Relaxed structures from a DFT study of an O vacancy holding one H in amorphous In-Nb oxide (In:Nb = 5:1)

They can include metastable forms and reference structures, such as a clean host or a free molecule. Learned potentials proposed many of the starting structures, and made any amorphous part.

A periodic cell (In50Nb10O100), relaxed in r2SCAN:
160
Lattice="12.793 0 0 0 12.793 0 0 0 12.793" pbc="T T T"
In 5.855 11.512 0.083
O 4.852 3.493 0.225
O 11.681 4.005 0.267
O 6.482 7.89 0.287
O 7.936 11.601 0.358
O 10.653 0.417 0.456
In 4.345 8.023 0.451
O 3.834 1.036 0.621
O 2.222 8.674 0.814
O 4.676 10.1 1.024
In 1.712 1.373 1.062
In 3.172 4.44 1.128
In 6.746 3.411 1.295
O 1.155 5.35 1.307
In 7.706 6.549 1.308
In 8.692 9.791 1.272
O 10.576 10.553 1.276
O 0.498 10.959 1.532
O 12.575 1.889 1.606
In 2.564 10.756 1.584
O 8.528 1.774 1.842
O 8.552 4.577 1.769
In 1.012 7.334 1.867
In 12.499 3.962 2.188
O 6.055 5.509 2.171
O 11.994 8.254 2.348
O 5.605 12.303 2.276
O 2.782 2.728 2.399
O 8.989 7.895 2.398
In 10.653 0.947 2.561
O 11.118 5.69 2.605
O 4.508 7.934 2.582
O 2.347 12.775 2.69
In 4.192 1.086 2.853
O 5.909 2.355 2.927
O 7.387 10.098 2.877
In 11.839 10.432 2.924
In 7.308 0.513 3.051
In 5.319 10.169 3.111
O 3.49 5.23 3.201
Nb 10.631 7.34 3.273
O 11.002 2.921 3.452
Nb 4.994 6.413 3.507
O 3.288 10.312 3.514
In 9.394 4.203 3.598
O 11.814 12.431 3.806
O 9.165 12.781 3.787
O 1.423 7.345 3.92
O 0.452 4.372 4.064
O 6.631 7.347 4.2
O 10.31 9.416 4.176
In 2.413 3.621 4.265
In 1.036 12.605 4.419
O 9.288 6.104 4.495
O 0.794 1.954 4.553
In 8.052 9.187 4.611
O 0.532 10.267 4.667
In 2.364 8.959 4.758
O 6.183 0.591 4.867
O 7.954 3.58 4.923
In 5.904 2.796 5.042
O 3.774 2.218 5.092
O 5.464 4.935 5.072
O 11.599 7.357 5.066
O 4.001 7.367 5.249
Nb 12.047 2.891 5.347
In 0.497 6.074 5.329
O 5.936 10.077 5.29
In 7.322 5.959 5.602
In 9.915 12.638 5.706
O 10.402 2.022 5.772
In 11.65 9.741 5.826
O 11.58 4.613 5.981
O 2.088 4.827 6.134
O 8.529 10.779 6.054
In 6.74 11.944 6.189
O 8.456 7.958 6.301
O 2.043 12.636 6.296
In 10.165 6.553 6.432
In 4.134 5.628 6.615
In 4.967 8.736 6.601
O 2.948 9.593 6.637
O 11.354 11.605 6.743
In 8.694 2.903 6.826
O 8.385 0.703 6.924
O 12.752 2.018 6.91
In 2.844 1.691 6.952
O 6.571 2.828 7.064
O 8.545 5.265 7.181
O 5.95 6.78 7.197
O 0.481 6.816 7.421
O 10.869 8.692 7.423
O 4.164 3.77 7.647
In 1.931 11.081 7.672
In 8.81 9.406 7.771
O 0.185 9.943 8.15
O 4.447 1.103 8.2
O 6.503 11.729 8.217
In 1.471 4.954 8.251
O 3.157 6.281 8.311
O 10.953 6.385 8.373
O 1.814 2.646 8.521
Nb 5.383 2.684 8.562
O 12.243 3.896 8.605
Nb 12.459 8.104 8.612
O 4.988 9.213 8.644
O 10.956 0.87 8.786
Nb 12.578 1.683 8.783
O 9.486 3.249 8.782
In 7.248 6.179 8.782
In 8.088 0.197 8.894
In 11.446 11.517 8.886
O 9.274 11.014 8.95
Nb 10.688 4.74 9.202
O 0.659 12.69 9.162
O 8.232 8.065 9.402
O 6.309 4.41 9.508
In 3.896 7.675 9.52
O 2.957 11.277 9.502
O 6.908 1.852 9.583
In 5.078 11.158 9.577
O 1.334 8.034 9.739
O 8.884 5.484 10.087
O 11.459 8.253 10.154
In 8.018 3.412 10.43
O 1.622 4.975 10.354
O 5.72 6.865 10.365
O 4.417 2.993 10.535
O 12.744 2.371 10.587
In 2.186 2.969 10.582
O 8.639 0.129 10.824
O 2.865 1.002 10.947
O 11.299 5.304 10.885
In 9.795 7.33 10.913
O 11.081 11.254 10.918
O 6.38 10.39 11.048
Nb 1.966 12.175 11.007
In 6.903 8.441 11.105
In 9.013 10.944 11.103
O 5.228 12.688 11.213
O 3.396 8.56 11.322
O 0.777 10.311 11.425
In 5.355 4.997 11.46
Nb 1.456 8.608 11.567
O 9.564 2.706 11.789
Nb 4.803 1.615 11.942
In 0.392 5.148 12.013
O 8.844 9.078 11.962
O 0.59 0.238 12.216
O 7.294 4.453 12.234
In 11.752 1.952 12.338
O 0.375 7.289 12.345
O 2.895 11.505 12.392
O 1.8 3.235 12.624
In 8.61 0.899 12.715
O 6.567 1.623 12.675
In 9.691 4.574 12.719
O 3.911 6.021 12.673
In 11.98 11.425 12.745
O 9.375 6.567 12.77

A periodic cell (HIn50Nb10O99, charge +1), relaxed in r2SCAN:
160
Lattice="12.793 0 0 0 12.793 0 0 0 12.793" pbc="T T T"
O 6.42 7.846 0.003
O 4.794 3.54 0.22
O 11.645 4.059 0.229
In 5.947 11.485 0.192
O 10.667 0.453 0.431
In 4.356 8.036 0.483
O 3.827 1.083 0.653
O 2.23 8.689 0.832
In 1.696 1.403 1.049
O 7.808 12.021 1.022
In 3.116 4.48 1.112
O 4.702 10.115 1.1
In 7.684 6.754 1.226
O 10.654 10.568 1.241
In 6.657 3.589 1.272
O 1.128 5.384 1.288
O 0.573 10.981 1.454
O 12.562 1.945 1.581
In 2.624 10.801 1.603
O 8.489 4.708 1.675
In 1.011 7.351 1.889
O 8.714 1.91 1.998
O 6.039 5.637 2.128
In 12.478 4.025 2.158
In 8.981 10.725 2.319
O 2.728 2.776 2.396
O 11.998 8.253 2.35
In 10.725 1.001 2.54
O 11.074 5.714 2.47
O 8.938 7.868 2.499
O 5.443 12.328 2.451
O 4.504 7.973 2.625
O 2.293 0.015 2.695
In 7.272 0.584 2.927
In 4.123 1.148 2.893
O 5.921 2.38 2.877
In 12.031 10.376 2.872
O 7.26 9.963 3.042
O 3.464 5.257 3.195
Nb 10.566 7.305 3.216
In 5.239 10.275 3.245
O 11.03 2.972 3.439
In 9.283 4.062 3.446
Nb 4.954 6.433 3.522
O 3.213 10.333 3.582
O 9.144 12.5 3.615
O 11.827 12.436 3.771
O 1.409 7.367 3.953
O 10.271 9.581 4.013
O 0.416 4.398 4.059
In 2.387 3.637 4.273
O 6.609 7.267 4.299
O 9.308 5.964 4.448
In 1.037 12.618 4.452
O 0.791 1.98 4.607
O 0.541 10.255 4.687
In 2.379 8.939 4.844
In 7.854 9.005 4.753
O 6.397 0.605 4.887
O 7.924 3.553 4.903
O 3.781 2.16 5.026
In 5.907 2.734 5.026
O 5.423 4.86 5.039
O 11.513 7.405 5.044
Nb 12.013 2.89 5.321
In 0.467 6.097 5.323
O 3.991 7.359 5.287
O 5.883 10.055 5.441
In 7.336 5.758 5.538
O 10.339 1.947 5.613
In 9.919 12.564 5.62
In 11.572 9.704 5.724
O 11.57 4.601 6.006
O 2.071 4.806 6.114
O 8.53 10.685 6.053
In 6.797 11.941 6.258
O 2.075 12.651 6.305
In 10.159 6.405 6.372
O 8.525 7.859 6.37
In 4.14 5.552 6.603
In 4.962 8.674 6.734
O 11.364 11.566 6.689
In 8.711 2.793 6.805
O 2.965 9.545 6.755
O 12.578 1.981 6.921
O 8.486 0.597 6.993
In 2.927 1.69 6.97
O 6.601 2.722 7.046
O 8.532 5.14 7.155
O 5.956 6.719 7.152
O 0.46 6.841 7.403
O 10.936 8.762 7.447
O 4.182 3.632 7.58
In 1.976 11.12 7.709
In 8.861 9.371 7.774
O 4.494 1.017 8.246
In 1.44 4.926 8.223
O 0.257 9.975 8.23
O 3.132 6.212 8.259
O 10.878 6.382 8.343
O 6.603 11.672 8.292
O 1.79 2.604 8.492
Nb 5.448 2.612 8.563
O 12.279 3.929 8.574
Nb 12.48 8.148 8.596
In 7.22 6.092 8.711
Nb 12.57 1.632 8.783
O 9.535 3.182 8.758
O 5.066 9.15 8.843
In 11.497 11.469 8.841
O 10.945 0.792 8.889
In 8.234 0.109 9.01
O 9.351 10.937 8.995
Nb 10.692 4.696 9.137
O 0.712 12.698 9.126
O 6.313 4.319 9.426
O 8.173 8.049 9.43
In 3.684 7.657 9.504
O 3.033 11.3 9.528
O 6.995 1.765 9.578
In 5.148 11.245 9.662
O 1.383 8.032 9.76
O 8.842 5.425 10.007
O 11.447 8.26 10.125
O 5.555 6.732 10.191
O 1.627 4.968 10.33
In 8.007 3.398 10.416
O 4.45 2.978 10.537
O 12.724 2.389 10.556
In 2.192 2.958 10.562
In 9.776 7.23 10.726
O 11.25 5.312 10.837
In 6.546 8.446 10.785
O 11.165 11.287 10.895
O 2.915 1.012 10.961
Nb 2.018 12.178 11.024
O 8.494 12.641 11.038
In 9.177 10.731 11.137
O 6.488 10.424 11.152
O 3.424 8.587 11.344
O 5.292 12.694 11.344
In 5.292 5.008 11.425
O 0.821 10.341 11.416
Nb 1.483 8.638 11.615
O 9.538 2.733 11.793
H 9.02 9.162 11.85
Nb 4.823 1.639 11.994
In 0.377 5.179 11.972
O 0.635 0.284 12.201
O 7.244 4.494 12.153
In 11.74 2.015 12.316
O 0.373 7.314 12.321
O 2.947 11.522 12.403
O 1.765 3.256 12.597
O 9.323 6.704 12.642
O 6.599 1.74 12.743
In 9.657 4.672 12.674
O 3.859 6.052 12.67
In 12.024 11.507 12.724
In 8.62 0.982 12.769

A periodic cell (HIn50Nb10O99, charge +1), relaxed in HSE06:
160
Lattice="12.793 0 0 0 12.793 0 0 0 12.793" pbc="T T T"
O 6.444 7.835 0.122
O 4.814 3.53 0.224
O 11.625 4.097 0.223
In 5.964 11.449 0.156
O 10.686 0.471 0.41
In 4.354 8.031 0.478
O 3.831 1.088 0.636
O 2.237 8.664 0.813
In 1.695 1.426 1.041
O 7.785 11.986 1.034
In 3.127 4.475 1.097
O 4.711 10.121 1.103
O 10.641 10.605 1.234
In 6.657 3.566 1.289
O 1.129 5.383 1.277
In 7.709 6.719 1.301
O 0.581 10.936 1.428
O 12.56 1.987 1.552
In 2.624 10.79 1.568
O 8.504 4.668 1.702
In 1.007 7.349 1.87
O 8.708 1.836 1.976
In 12.46 4.045 2.159
O 6.073 5.606 2.19
O 11.995 8.249 2.33
In 8.981 10.716 2.343
O 2.735 2.778 2.397
In 10.718 1.007 2.529
O 11.073 5.727 2.523
O 8.974 7.865 2.488
O 5.441 12.342 2.51
O 4.506 7.92 2.601
O 2.294 0.023 2.673
In 12.03 10.388 2.849
In 4.121 1.16 2.858
O 5.926 2.366 2.895
In 7.274 0.568 2.952
O 7.266 9.96 3.081
O 3.473 5.245 3.186
Nb 10.586 7.334 3.225
In 5.241 10.304 3.231
O 11.011 2.971 3.44
In 9.309 4.121 3.499
Nb 4.945 6.42 3.528
O 3.214 10.296 3.525
O 9.149 12.487 3.641
O 11.868 12.446 3.678
O 1.381 7.359 3.939
O 10.299 9.586 4
O 0.415 4.393 4.061
In 2.381 3.646 4.269
O 6.582 7.271 4.327
In 1.034 12.648 4.418
O 9.269 6.002 4.46
O 0.765 1.987 4.603
O 0.514 10.259 4.661
In 2.332 8.951 4.789
In 7.778 9.017 4.812
O 6.441 0.621 4.927
O 7.936 3.55 4.916
O 3.768 2.192 5.049
In 5.907 2.736 5.034
O 11.501 7.39 5.042
O 5.411 4.854 5.055
Nb 11.998 2.88 5.325
In 0.454 6.089 5.324
O 3.97 7.342 5.266
O 5.842 10.073 5.437
O 10.341 1.929 5.628
In 7.301 5.76 5.554
In 11.564 9.727 5.708
In 9.846 12.57 5.66
O 11.543 4.582 5.983
O 2.065 4.824 6.127
O 8.483 10.69 6.088
In 6.755 11.936 6.285
O 2.049 12.655 6.287
In 10.127 6.424 6.365
O 8.517 7.894 6.395
In 4.132 5.573 6.611
In 4.889 8.676 6.685
O 2.914 9.575 6.667
O 11.317 11.573 6.669
In 8.696 2.777 6.809
O 12.589 2.02 6.924
In 2.908 1.68 6.958
O 8.461 0.598 7.05
O 6.591 2.765 7.059
O 8.5 5.176 7.152
O 5.936 6.726 7.171
O 0.446 6.859 7.402
O 10.954 8.766 7.419
O 4.198 3.706 7.646
In 1.975 11.119 7.684
In 8.901 9.372 7.795
O 4.499 1.081 8.194
In 1.46 4.958 8.236
O 0.247 9.997 8.214
O 3.131 6.263 8.267
O 10.866 6.358 8.314
O 6.528 11.683 8.31
O 1.812 2.605 8.49
Nb 5.434 2.65 8.561
O 12.306 3.94 8.58
Nb 12.494 8.174 8.58
O 9.555 3.2 8.719
In 7.223 6.104 8.715
O 4.974 9.156 8.73
Nb 12.608 1.657 8.782
In 11.509 11.517 8.813
O 11.003 0.822 8.877
In 8.13 0.081 9.048
O 9.361 10.952 8.997
Nb 10.713 4.687 9.105
O 0.726 12.721 9.11
O 6.315 4.343 9.467
In 3.798 7.63 9.533
O 8.234 8.036 9.472
O 3.012 11.311 9.504
O 6.994 1.792 9.582
In 5.102 11.125 9.664
O 1.342 8.046 9.751
O 8.862 5.394 9.987
O 11.428 8.273 10.077
O 1.634 4.946 10.333
O 5.651 6.773 10.257
In 8.027 3.399 10.398
O 4.471 2.945 10.55
O 12.737 2.379 10.564
In 2.215 2.948 10.562
In 9.852 7.151 10.711
O 11.269 5.311 10.798
O 11.228 11.309 10.878
O 2.921 0.999 10.952
In 6.755 8.376 10.959
Nb 2.027 12.18 11.021
In 9.287 10.733 11.125
O 8.473 12.59 11.056
O 6.346 10.323 11.16
O 3.409 8.544 11.334
O 5.305 12.68 11.343
In 5.34 4.989 11.443
O 0.85 10.324 11.415
Nb 1.484 8.625 11.584
O 9.535 2.719 11.79
H 8.934 9.227 11.889
Nb 4.846 1.61 11.991
In 0.378 5.179 11.962
O 0.671 0.272 12.21
O 7.275 4.457 12.172
In 11.724 2.051 12.309
O 0.383 7.308 12.296
O 2.961 11.507 12.369
O 1.787 3.262 12.589
O 9.273 6.678 12.605
O 6.598 1.721 12.746
In 9.617 4.648 12.681
O 3.916 6.035 12.668
In 12.046 11.533 12.731
In 8.615 0.949 12.774

A periodic cell (In50Nb10O100), relaxed in HSE06:
160
Lattice="12.793 0 0 0 12.793 0 0 0 12.793" pbc="T T T"
In 5.867 11.483 0.07
O 4.867 3.484 0.245
O 11.683 4.024 0.261
O 6.482 7.855 0.278
O 7.941 11.564 0.33
In 4.351 8.014 0.44
O 10.672 0.43 0.461
O 3.838 1.04 0.595
O 2.232 8.649 0.799
O 4.685 10.096 1.034
In 1.718 1.397 1.06
In 3.18 4.437 1.129
In 6.743 3.406 1.304
O 1.155 5.353 1.302
In 7.71 6.542 1.322
In 8.711 9.792 1.277
O 10.593 10.545 1.25
O 0.516 10.907 1.514
O 12.587 1.923 1.59
In 2.572 10.735 1.553
O 8.538 1.726 1.847
O 8.55 4.549 1.78
In 1.016 7.333 1.86
In 12.486 3.977 2.194
O 6.085 5.515 2.212
O 11.987 8.227 2.348
O 5.641 12.307 2.289
O 2.802 2.721 2.409
O 9.008 7.884 2.378
In 10.657 0.946 2.571
O 11.101 5.687 2.6
O 4.49 7.886 2.555
O 2.366 12.777 2.67
In 4.215 1.081 2.769
O 5.909 2.347 2.942
O 7.392 10.071 2.873
In 11.85 10.413 2.902
In 7.321 0.541 3.105
In 5.328 10.198 3.109
O 3.515 5.212 3.207
Nb 10.631 7.32 3.264
O 10.994 2.919 3.462
Nb 4.993 6.416 3.509
O 3.292 10.282 3.477
In 9.36 4.17 3.62
O 11.861 12.415 3.719
O 9.182 12.791 3.825
O 1.407 7.346 3.918
O 0.463 4.363 4.065
O 6.599 7.392 4.204
O 10.313 9.413 4.167
In 2.415 3.62 4.269
In 1.044 12.622 4.387
O 9.244 6.073 4.479
O 0.775 1.947 4.555
In 8.056 9.218 4.622
In 2.34 8.966 4.728
O 0.509 10.253 4.657
O 6.2 0.594 4.904
O 7.975 3.424 4.912
O 11.567 7.301 5.036
In 5.893 2.801 5.061
O 5.49 4.952 5.094
O 3.76 2.283 5.171
O 4 7.367 5.235
In 0.493 6.065 5.329
O 5.914 10.103 5.289
Nb 12.044 2.877 5.357
In 7.287 6.051 5.621
O 10.424 2.005 5.8
In 11.628 9.775 5.808
In 9.864 12.66 5.758
O 11.581 4.588 5.968
O 2.086 4.846 6.149
O 8.495 10.779 6.087
In 6.71 11.938 6.218
O 8.468 7.972 6.287
O 2.016 12.622 6.287
In 10.144 6.519 6.4
In 4.125 5.654 6.614
In 4.931 8.753 6.572
O 2.929 9.612 6.587
O 11.317 11.614 6.736
In 8.678 2.888 6.837
O 12.776 2.052 6.922
O 8.373 0.705 6.991
In 2.811 1.662 6.962
O 6.556 2.849 7.083
O 8.493 5.278 7.145
O 5.93 6.818 7.221
O 0.448 6.83 7.416
O 10.875 8.694 7.38
In 1.921 11.063 7.659
O 4.2 3.884 7.758
In 8.84 9.39 7.783
O 0.167 9.952 8.141
O 4.44 1.179 8.181
O 6.445 11.752 8.239
In 1.486 4.988 8.261
O 3.118 6.37 8.273
O 10.928 6.364 8.333
O 1.831 2.656 8.53
Nb 5.381 2.732 8.57
O 12.254 3.904 8.626
Nb 12.429 8.116 8.59
O 4.944 9.227 8.601
O 11.002 0.901 8.783
Nb 12.605 1.71 8.792
O 9.494 3.288 8.765
In 7.251 6.175 8.781
In 8.009 0.186 8.942
In 11.457 11.557 8.872
O 9.284 11.001 8.963
Nb 10.707 4.749 9.199
O 0.666 12.716 9.165
O 8.219 8.061 9.4
O 6.332 4.421 9.543
In 3.967 7.656 9.513
O 2.94 11.295 9.482
O 6.906 1.878 9.607
In 5.04 11.126 9.588
O 1.244 8.035 9.746
O 8.9 5.486 10.069
O 11.386 8.258 10.089
In 8.039 3.421 10.43
O 1.628 4.962 10.355
O 5.746 6.862 10.375
O 12.756 2.361 10.601
In 2.208 2.967 10.587
O 4.436 2.981 10.563
O 8.642 0.095 10.838
O 2.876 0.993 10.94
O 11.31 5.321 10.867
In 9.788 7.305 10.913
O 11.141 11.284 10.909
Nb 1.977 12.186 11.008
In 6.927 8.434 11.12
O 6.237 10.316 11.077
In 9.113 10.935 11.108
O 5.252 12.692 11.225
O 3.374 8.501 11.297
O 0.807 10.296 11.43
In 5.387 4.993 11.487
Nb 1.457 8.594 11.548
O 9.563 2.705 11.8
Nb 4.834 1.607 11.94
In 0.394 5.157 12.006
O 8.848 9.084 11.951
O 0.625 0.231 12.232
O 7.306 4.435 12.246
In 11.755 1.97 12.345
O 0.381 7.291 12.332
O 2.91 11.495 12.361
O 1.827 3.241 12.622
In 8.614 0.879 12.721
O 6.576 1.621 12.685
In 9.684 4.557 12.747
O 3.947 6.002 12.684
O 9.346 6.54 12.753
In 12.014 11.437 12.751

A periodic cell (HIn50Nb10O99, charge -1), relaxed in r2SCAN:
160
Lattice="12.793 0 0 0 12.793 0 0 0 12.793" pbc="T T T"
O 3.722 6.114 0.003
O 4.919 3.656 0.207
In 5.716 11.557 0.153
O 11.623 4.072 0.282
O 10.661 0.456 0.432
In 4.299 8.079 0.512
H 7.608 9.074 0.525
O 3.881 1.189 0.615
O 2.185 8.733 0.831
O 7.63 12.05 0.936
In 1.71 1.41 1.02
O 4.694 10.068 1.143
In 3.153 4.457 1.156
In 6.861 3.438 1.265
O 1.125 5.368 1.327
In 7.732 6.792 1.254
O 10.507 10.637 1.274
In 8.558 10.157 1.487
O 0.461 10.951 1.514
O 12.568 1.943 1.562
In 2.538 10.794 1.636
O 8.573 4.739 1.69
O 8.537 1.888 1.819
In 0.974 7.358 1.861
O 6.102 5.664 2.124
In 12.471 4.005 2.183
O 11.97 8.302 2.338
O 2.726 2.76 2.395
O 5.354 12.308 2.399
In 10.661 0.991 2.537
O 11.134 5.754 2.579
O 4.498 7.965 2.641
O 8.92 7.964 2.619
O 2.286 0.012 2.654
O 5.928 2.348 2.847
In 7.294 0.389 2.894
In 4.134 1.151 2.886
In 11.82 10.457 2.921
O 3.521 5.219 3.224
O 7.339 10.358 3.172
Nb 10.626 7.365 3.301
In 5.255 10.274 3.276
O 11.005 2.946 3.449
In 9.346 4.166 3.494
Nb 5.01 6.424 3.511
O 3.213 10.338 3.586
O 9.189 0.001 3.713
O 11.838 12.46 3.773
O 1.421 7.362 3.916
O 0.442 4.364 4.059
O 10.365 9.474 4.206
In 2.404 3.597 4.28
O 6.615 7.357 4.273
In 1.043 12.596 4.442
O 9.316 6.03 4.482
O 0.797 1.949 4.582
In 8.056 9.11 4.629
O 0.571 10.286 4.693
O 6.34 0.559 4.839
In 2.383 8.93 4.831
O 7.976 3.587 4.909
O 3.814 2.149 5.014
In 5.976 2.729 4.961
O 5.491 4.882 5.029
O 11.6 7.347 5.063
Nb 12.043 2.889 5.346
In 0.52 6.069 5.305
O 3.985 7.342 5.292
O 5.866 10.079 5.446
In 7.36 5.872 5.555
In 9.904 12.626 5.645
O 10.383 2.022 5.743
In 11.689 9.785 5.848
O 11.621 4.611 6.002
O 8.546 10.748 6.034
O 2.091 4.766 6.099
In 6.782 11.947 6.24
O 8.528 7.897 6.288
O 2.103 12.643 6.304
In 10.194 6.46 6.399
In 4.156 5.522 6.579
In 4.989 8.658 6.699
O 2.963 9.528 6.745
O 11.416 11.685 6.679
O 12.692 2.018 6.929
In 8.714 2.844 6.85
O 8.464 0.627 7.016
In 2.971 1.671 6.98
O 6.61 2.699 6.99
O 5.963 6.699 7.14
O 8.578 5.193 7.162
O 0.511 6.813 7.393
O 10.903 8.726 7.442
O 4.212 3.587 7.54
In 8.799 9.409 7.711
In 1.967 11.099 7.695
O 0.216 9.957 8.12
O 4.559 0.963 8.22
In 1.391 4.892 8.208
O 3.112 6.129 8.228
O 10.989 6.389 8.328
O 6.642 11.543 8.278
O 1.829 2.638 8.502
Nb 5.496 2.615 8.54
O 12.211 3.895 8.615
Nb 12.45 8.091 8.575
In 7.237 6.076 8.719
Nb 12.583 1.713 8.807
O 9.467 3.278 8.832
O 4.981 9.116 8.815
In 11.559 11.556 8.818
O 10.954 0.899 8.889
O 9.459 10.965 8.874
In 8.25 0.034 9.01
O 0.702 12.721 9.135
Nb 10.646 4.781 9.22
O 6.451 4.242 9.331
O 7.978 8.103 9.257
In 3.601 7.611 9.445
O 7.023 1.688 9.536
O 2.984 11.303 9.533
In 5.088 11.317 9.597
O 1.397 8.073 9.71
O 8.91 5.644 10.074
O 5.478 6.647 10.104
O 11.54 8.134 10.157
O 1.6 5.001 10.324
O 4.462 2.932 10.451
In 7.98 3.324 10.461
O -0.001 2.388 10.612
In 2.247 3.016 10.556
In 6.373 8.469 10.63
O 11.289 5.221 10.898
In 9.589 7.615 10.852
O 11.23 11.309 10.863
O 2.856 1.028 10.967
In 9.31 10.483 10.995
O 8.507 12.418 11.014
Nb 2.008 12.193 11.062
O 6.084 10.354 11.205
O 3.389 8.516 11.332
O 5.267 12.781 11.259
O 0.846 10.336 11.463
Nb 1.463 8.615 11.588
O 9.57 2.708 11.775
In 5.471 5.392 11.805
Nb 4.861 1.731 11.923
In 0.402 5.145 12.015
O 0.625 0.246 12.23
O 7.395 4.522 12.165
In 11.701 2.043 12.322
O 0.384 7.29 12.346
O 6.681 1.841 12.49
O 2.986 11.562 12.455
O 1.824 3.288 12.598
In 9.673 4.741 12.591
O 6.259 7.392 12.582
In 8.615 0.865 12.673
O 9.391 6.786 12.737
In 11.97 11.494 12.75

A periodic cell (HIn50Nb10O99, charge -1), relaxed in HSE06:
160
Lattice="12.793 0 0 0 12.793 0 0 0 12.793" pbc="T T T"
O 3.764 6.108 0.025
In 5.765 11.527 0.149
O 4.937 3.648 0.213
O 11.626 4.083 0.276
O 10.67 0.474 0.44
In 4.305 8.082 0.517
H 7.673 9.112 0.464
O 3.875 1.197 0.602
O 2.189 8.718 0.827
In 1.711 1.429 1.018
O 7.641 12.038 0.957
O 4.7 10.08 1.14
In 3.164 4.455 1.153
In 6.866 3.397 1.256
O 1.123 5.375 1.321
In 7.75 6.769 1.272
O 10.514 10.641 1.272
O 12.578 1.971 1.549
In 8.574 10.154 1.51
O 0.463 10.918 1.491
In 2.531 10.79 1.615
O 8.565 4.701 1.691
O 8.521 1.861 1.813
In 0.984 7.358 1.864
In 12.461 4.017 2.185
O 6.124 5.69 2.163
O 11.969 8.277 2.339
O 2.736 2.766 2.4
O 5.372 12.319 2.431
In 10.675 0.985 2.547
O 2.293 0.02 2.643
O 11.117 5.751 2.58
O 4.502 7.947 2.631
O 8.935 7.944 2.611
In 7.304 0.4 2.915
In 4.14 1.162 2.851
O 5.927 2.347 2.863
In 11.833 10.441 2.905
O 3.539 5.222 3.22
O 7.331 10.307 3.17
Nb 10.632 7.351 3.298
In 5.249 10.298 3.277
O 10.995 2.943 3.449
In 9.329 4.15 3.505
Nb 5.012 6.432 3.516
O 3.207 10.315 3.549
O 9.203 0.015 3.735
O 11.876 12.447 3.709
O 1.407 7.37 3.924
O 0.445 4.361 4.057
O 10.376 9.468 4.198
In 2.405 3.612 4.277
O 6.6 7.373 4.296
In 1.046 12.616 4.422
O 9.289 6.011 4.469
O 0.773 1.951 4.588
In 8.053 9.099 4.639
O 0.558 10.287 4.693
In 2.37 8.942 4.816
O 6.375 0.565 4.864
O 7.978 3.546 4.914
O 3.803 2.178 5.037
In 5.973 2.728 4.973
O 5.493 4.89 5.038
O 11.577 7.302 5.044
In 0.517 6.065 5.306
O 3.982 7.349 5.286
Nb 12.034 2.883 5.352
O 5.822 10.102 5.449
In 7.34 5.885 5.554
In 9.848 12.643 5.684
O 10.386 2.019 5.757
In 11.673 9.82 5.833
O 11.616 4.595 5.986
O 2.09 4.781 6.101
O 8.506 10.736 6.053
O 8.56 7.902 6.281
In 6.747 11.93 6.253
O 2.079 12.65 6.301
In 10.18 6.421 6.376
In 4.155 5.548 6.58
In 4.962 8.668 6.692
O 2.951 9.553 6.712
O 11.37 11.694 6.678
O 12.693 2.057 6.938
In 8.702 2.837 6.857
In 2.956 1.674 6.973
O 6.603 2.707 7
O 8.45 0.629 7.063
O 8.54 5.201 7.136
O 5.953 6.723 7.148
O 0.502 6.829 7.394
O 10.934 8.744 7.425
O 4.235 3.658 7.588
In 8.837 9.391 7.712
In 1.961 11.101 7.685
O 0.213 9.981 8.135
O 4.546 1.032 8.186
In 1.407 4.909 8.216
O 3.099 6.171 8.214
O 10.978 6.38 8.295
O 6.56 11.582 8.289
O 1.844 2.649 8.5
Nb 5.486 2.646 8.535
O 12.231 3.917 8.629
Nb 12.458 8.111 8.557
In 7.239 6.079 8.707
Nb 12.603 1.736 8.812
O 9.487 3.318 8.813
O 4.958 9.101 8.806
In 11.55 11.589 8.816
O 10.996 0.927 8.884
O 9.442 10.974 8.866
In 8.16 0.014 9.039
O 0.698 12.745 9.138
Nb 10.671 4.798 9.217
O 7.975 8.102 9.248
O 6.467 4.255 9.332
In 3.624 7.592 9.473
O 2.967 11.316 9.522
O 7.017 1.713 9.555
In 5.052 11.23 9.624
O 1.389 8.086 9.712
O 8.927 5.655 10.05
O 5.494 6.647 10.139
O 11.532 8.118 10.111
O 1.612 4.982 10.329
In 8.003 3.339 10.433
O 4.476 2.897 10.467
O 0.001 2.384 10.618
In 2.262 3.008 10.559
In 6.422 8.437 10.662
O 11.296 5.224 10.889
In 9.605 7.597 10.852
O 11.235 11.309 10.86
O 2.848 1.016 10.965
In 9.334 10.466 10.97
O 8.502 12.388 11.027
Nb 1.996 12.198 11.061
O 6.07 10.31 11.21
O 3.383 8.495 11.339
O 5.254 12.745 11.28
O 0.85 10.32 11.453
Nb 1.468 8.614 11.578
O 9.564 2.701 11.775
In 5.501 5.392 11.838
Nb 4.873 1.698 11.921
In 0.407 5.151 12.009
O 0.632 0.239 12.238
O 7.403 4.49 12.158
In 11.701 2.058 12.325
O 0.402 7.291 12.321
O 2.955 11.551 12.435
O 6.664 1.791 12.515
O 1.844 3.293 12.596
In 9.668 4.719 12.601
O 6.283 7.397 12.611
In 8.62 0.847 12.676
O 9.372 6.752 12.722
In 11.971 11.502 12.749
